When perovskite-phase BaTiO3 with Ca occupying 6 of the Ba sites and Hf occupying 6 of the Ti sites in 8 formula units (one quasi-random cell, stress-free) is calculated with DFT (LDA) (remark: not checked against measurements; the perovskite cell's tilts and polarity may come from its cation order), the formation energy relative to 0.25 perovskite BaTiO3 + 0.75 perovskite CaHfO3 is 151.7 meV per formula unit.
We ran r²SCAN + T-matrix on Rh_Ge in zinc-blende Ge0.5Si0.5 (ordered model, neutral, 1 unpaired electron) (remark: not checked against measurements; leaves out scattering by the defect's spin or reorientation; rough, as its electronic state depends on the k-points; the real, disordered material conducts heat much less well) and found that its lowest phonon scattering resonance frequency (sharp or broad) from phase-shift analysis is 1.6 THz.
We ran LAK on r²SCAN geometries on a Ga atom (bonded to 4 O; 3.80 Å from the defect) at an O vacancy (charge +2; the missing O was bonded to 1 In, 1 Ga and 1 Zn; nearest metals Zn at 2.2 Å, In at 2.4 Å, Ga at 2.7 Å, Ga at 3.2 Å and Ga at 3.8 Å) in amorphous indium gallium zinc oxide with an atomic ratio of In:Ga:Zn = 1:4:1 (remark: such values missed their lab check; a learned potential made the glass) and found that its gallium-71 quadrupolar coupling C_Q is 11.9 MHz.
We ran PBE0-D3(BJ)/SMD//B3LYP-D4 on the attack of OH⁻ on SiF3-OTi(OH)3 (a cluster representing titanium silicate) that breaks the Si–O bond in water (3 further explicit waters, etchant at 1 mol/L, associative path) (remark: this method missed its lab check; includes the metal's uptake of water; the metal may hold too few waters; forms with a further bridge, which can be much lower, were left out) and found that its ΔG(TS4) vs. separated reactants (Si–O cleavage, 25 °C) is 9.8 kJ/mol and its Gibbs free energy of the product complex relative to the separated reactants at 25 °C is -51.1 kJ/mol.
We ran BEEF-vdW on rescaled rev-vdW-DF2 geometries on a single Ir-on-Al antisite defect 4.4 Å under the IrAl(110) surface with Al/Ir termination (remark: the same calculation in rev-vdW-DF2 missed its lab check on pure metals) and found that its E_sub (Ir replacing Al, solid Ir and Al as references) is 3.92 eV.
When a-ZrO2/a-SiO2 interface with a nearby oxygen vacancy (2.0 Å into the amorphous ZrO2 from interface 2, at a site bonded to 3 Zr) is calculated with TASK (remark: one site in one model; shallow levels aren't counted; a lower structure may be missing), the preferred charge state for a Fermi level at the valence band top of amorphous ZrO2 is 2 e and the equilibrium defect charge in the n-type limit, E_F = E_C of amorphous ZrO2 is 0.00 e.
When the band of the Mo-O stretch of O bonded to Mo and Si (mixed with the Si-O stretch of O bonded to Mo and Si; bend of OH bonded to Si; one mode per cell) at the reacting site after the step O-H* + MoO2Cl2 → O-MoO2Cl* + HCl on (111) face of silicon with one OH grafted onto each outermost silicon atom (1.2 nm² cell) is calculated with DFT (PBEsol) (remark: an idealized termination; the product may have lower forms), the bond length averaged over the stretching bonds is 1.809 angstrom.
We ran PBEsol on HSE06 geometries on the Be_i–Fe_Ga pair in wurtzite GaN (charge +2, spin 5/2, about Cs symmetry, nucleus: Ga with 4 N at 1.94 to 1.96 Å, 3.19 Å from the atom with the most spin, mean of 2 alike) (remark: the isotropic part lacks core polarization) and found that its Fermi contact term for ⁶⁹Ga is 10.1 MHz and its anisotropic part (A∥ − a_iso)/2 of the ⁶⁹Ga hyperfine interaction is 1.41 MHz.
We ran DFT (PBEsol) on polar o-ZrO2 with 6.25% of the cations replaced by Er and 1.56% of the O sites left vacant as compensation ((111) film at +2% biaxial strain, one quasi-random Zr30Er2O63 cell, uniform polarization reversal through the tetragonal structure) (remark: not checked against measurements) and found that its polarization switching barrier is 21.0 meV per formula unit, its energy of the switched state relative to the initial state, with the dopant sites unchanged is 9.3 meV per formula unit and its c-axis spontaneous polarization, half the polarization change on switching is 43.2 μC/cm2.
When an O atom (bonded to 2 Ga and 1 Zn at 1.79 to 2.20 Å) in amorphous GaZnO_x (Ga/Zn = 5/1) (defect-free, quenched sample 3) is calculated with DFT (r2SCAN) (remark: such values missed their lab check; a learned potential made the glass), the oxygen-17 quadrupolar coupling C_Q is -5.13 MHz and the electric field gradient asymmetry parameter is 0.62.
We ran DFT (PBEsol) on the band of the S-H stretch of weakly hydrogen-bonded SH2 bonded to Zn (the lower in wavenumber of 2 such; one mode per cell) at the reacting site after the step S-H* + MoO2Cl2 → S-MoO2Cl* + HCl on H2S/zb-ZnS(110) (one molecule per top-layer Zn, 1/3 dissociated into SH and H) (1.2 nm² cell) (remark: the product may have lower forms) and found that its bond length averaged over the stretching bonds is 1.397 angstrom.
When an ordered monolayer of the thiol C12H10S (R-SH → RS* + ½ H2, R = biphenyl-4-yl) on bare (111)-oriented aluminum surface (3.63 molecules per nm², 1 per cell) is calculated with rev-vdW-DF2 (remark: this kind of calculation missed its lab check; such changes were mostly too negative; a thicker slab binds a little more weakly), the WF shift vs. uncoated substrate is -0.59 eV.
When hydrogen interstitial defect in a-Sn-Zn-O, Sn/Zn = 1/2 (154-atom sample no. 5) is calculated with HSE06 (relaxed in HSE06) + transition-state theory with r²SCAN prefactors (remark: a learned potential made the glass; the activation energy is too high, to judge by measurements on In-Ga-Zn oxides), the log10 diffusion coefficient (cm²/s) of the defect with charge +1 at T = 100 °C is -15.5, the log10 diffusion coefficient (cm²/s) of the defect with charge +1 at T = 200 °C is -12.5, the log10 diffusion coefficient (cm²/s) of the defect with charge +1 at T = 300 °C is -10.6 and the log10 diffusion coefficient (cm²/s) of the defect with charge +1 at T = 400 °C is -9.2.
When the Pd_Rh substitutional defect in the outermost plane of the stepped Rh(211) facet is calculated with BEEF-vdW on rescaled rev-vdW-DF2 geometries (remark: the same calculation in rev-vdW-DF2 missed its lab check on pure metals), the E_sub (Pd replacing Rh, solid Pd and Rh as references) is -0.40 eV and the segregation energy ΔE_seg referenced to a like site 4.5 Å beneath the surface (negative values favour this site) is -0.72 eV.
When the reaction Y-O + H2 → Y-H + H-O of one molecule with one Y-O bond in vitreous Y2O3 (at one 2.32 Å bond picked for a low transition state, with the attacked Y bonded to 6 O, and the leaving O to 3 Y at angles of 96° and 131° to the bond, at the transition state) is calculated with r²SCAN+rVV10 (remark: a learned potential made the glass; other bonds change too), the net Bader charge of the yttrium atom under attack is 2.17 e, the partial charge (Bader) on the leaving O is -1.39 e, the net Bader charge on the reacting molecule's attacking H is -0.43 e and the Bader charge on the transferred H atom is 0.33 e.
We ran transition-state theory on r²SCAN+rVV10 on the reaction N-H* + N-Ga(NH2)2* → (N)2Ga(NH2)* + NH3 (condensation; following N-H* + GaMe3 → N-GaMe2* + CH4 and then N-GaMe2* + NH3 → N-GaMe(NH2)* + CH4 and then N-GaMe(NH2)* + NH3 → N-Ga(NH2)2* + CH4; the grafted Ga is bonded to one N and one NH2 of the surface) on AlN(10-10) with full NH2 coverage of the surface Al sites and full H coverage of the surface N sites (one per site) (0.93 nm² cell) (remark: not checked against measurements; the products lie above the transition state) and found that its log10 of k in 1/s for the activated step at a temperature of 100 °C is 2.6, its log10 of k in 1/s for the activated step at a temperature of 200 °C is 4.7, its log10 of k in 1/s for the activated step at a temperature of 300 °C is 6.1 and its log10 of k in 1/s for the activated step at a temperature of 400 °C is 7.0.